First-principles data

DFT (PBEsol) gives alpha-Ti (-2.4% (10-10) biaxial strain) (remark: without LO-TO splitting) a highest phonon wavenumber at q = 0 (without LO–TO splitting) of 225 cm-1.
DFT (PBEsol) gives ScPdCdZn (F-43m) a density of states within about 0.2 eV of the Fermi energy of 0.569 states/eV per atom, a Fermi-surface average of v_F of 5.488 10⁵ m/s, an arithmetic mean of the Voigt and Reuss shear moduli of 21.18 GPa, a VRH Young's modulus of 59.62 GPa, an elastic stiffness coefficient c11 of 115.8 GPa and an elastic stiffness coefficient c12 of 103.5 GPa.
DFT (r2SCAN) predicts that TiNiSi4 (P4/mmm) (-0.8% biaxial strain in the (100) plane) has a volume of 14 Å^3/atom.
DFT (r2SCAN) gives Y2PS (C2/m) a density of states within about 0.4 eV of the Fermi energy of 0.322 states/eV per atom and a highest zone-center phonon frequency of the computed cell of 325.8 cm-1.
DFT (PBEsol) gives cubic perovskite LiTaO3 (remark: doubtful: two programs disagree under PBEsol) a lowest zone-center optical phonon frequency (negative if imaginary) of -220.6 cm-1.
WC predicts that RhPt2Sn (P4/mmm) (-1.2% axial strain in the [110] direction) has a density of states within about 0.2 eV of the Fermi energy of 0.643 states/eV per atom and a Fermi-surface average of v_F of 3.016 10⁵ m/s.
r²SCAN+rVV10 predicts that Mo3SSe5 (P3m1) has a computed bandgap energy of 0.0 eV.
r²SCAN+rVV10 gives TiV2MoO6 (R3) (-2.4% (11-20) biaxial strain) (remark: doubtful) a highest spin magnetic moment among all atomic sites of 1.825 μ_B.
DFT (r2SCAN) predicts that Pt6SnPb5 (R32) (-1.5% (0001) biaxial strain) has a volume of 22 Å^3/atom.
DFT (r2SCAN) gives Fe5S4 (I4/m) a net magnetization of 1.9 μB per atom.
vdW-DF3-opt2 gives Cu2SbAsS8 (C2) a volume of 24 Å^3/atom.
HISS gives La2RuGe (Amm2) a lowest zone-center optical phonon frequency (negative if imaginary) of 69.64 cm-1.
hybrid DFT (HSE06) predicts that AgAlGeS4 (I-4) has a computed bandgap energy of 3.2 eV.
r²SCAN+SOC predicts that PtAuAgIn (P42/mmc) has a density of states within about 0.2 eV of the Fermi energy of 0.342 states/eV per atom.
DFT (PBEsol) predicts that SrGeTa2O8 (C2/m) has a Debye characteristic temperature from elastic data of 300.4 K.
MACE-MPA-0 (machine-learned potential) gives Nb4Pt (Fmmm) a volume of 18 Å^3/atom.